Computed values

Q: What does r2SCAN give for Ni5S in No. 2 (keeping the Pd5S lattice) (remark: doubtful: the cells may differ in a second way, such as a distortion that only some of them made, so their differences needn't come from the stated change)?
A: The N(E) within ~0.2 eV of E_F is 0.889 states/eV per atom, the spin polarization near E_F is -75.64 % and the max. atomic spin moment m_s is 0.988 Bohr magnetons.

Q: What does AM05 give for RhNi3Al4 in No. 123?
A: The heat of formation is -0.74 eV atom⁻¹.

Task: estimate the PBEsol result for NaZnP in No. 187.
Answer: lowest zone-center optical phonon frequency (negative if imaginary) 115.6 cm^-1

Q: What does PBEsol+D3 give for diindium tritelluride (In2Te3) in No. 36?
A: The theoretical energy band gap is 0.21 eV.
In experiments on In2Te3 (F-43m), the band gap is 1.04 eV (298 K, indirect).

Task: estimate the mBJ result for BaSr2Ti3O9 in No. 164 (+2.4% [11-20] uniaxial strain, lateral dimensions fixed).
Answer: theoretical direct band gap 2.862 eV

Q: What does PBEsol give for Ba2OsBiO6 in No. 148 (remark: doubtful: the gap is so narrow that the bands may be inverted)?
A: The CBM effective mass is 0.51 mₑ.

Q: What does PET-OMat-S (machine-learned potential) give for La3VSb5 in No. 193?
A: The lowest zone-center optical phonon frequency (negative if imaginary) is 38.06 cm^-1.

Q: What does rev-vdW-DF2 give for Ac2SiI2 in No. 164 (remark: doubtful: the gap is so narrow that the bands may be inverted)?
A: The CBM effective mass is 0.28 mₑ.